The band of the O-H stretch of weakly hydrogen-bonded OH bonded to Hf and Si (one mode per cell) at the reacting site after the step O-HfI3* + H2S → O-HfI2(SH)* + HI (earlier: HfI4 binds at O-H and loses I as HI) on alpha-cristobalite SiO2 (101) surface carrying 4.9 × 10¹⁴ single silanols/cm² (1.6 nm² surface cell) was studied in r2SCAN+rVV10 (remark: not checked against measurements; the product may have lower forms), where its IR intensity per cell with the field normal to the surface equals 0.9 km/mol.
Within rev-vdW-DF2, the band of the rock of CH3 bonded to N (mixed with the N-C stretch of CH2 bonded to C and N; rock of CH3 bonded to C; the higher in wavenumber of 2 such; one mode per cell) at the reacting site after the step N-Hf(NH2)(NEtMe)2* + NH3 → N-Hf(NH2)2(NEtMe)* + HNEtMe (earlier: Hf(NEtMe)4 binds at N-H and loses NEtMe as HNEtMe, then NH3 replaces the grafted group's NEtMe with NH2, releasing HNEtMe) on β-Si3N4(0001) with 6.0 NH2/nm² and 6.0 NH/nm² (1.5 nm² surface cell) (remark: not checked against measurements; the product may have lower forms) is found to have an IR intensity per cell with the field normal to the surface of 8.4 km/mol.